Calculations on Siᵢ in 3C-silicon carbide in F4̄3m (3C host, Td-symmetric defect in charge state +2) with RPBE at r²SCAN's lattice (remark: the ground state's spin is unsure; another spin is lower in r2SCAN) yield an average Si–C bond length over 4 bonds to the defect Si of 1.839 Å.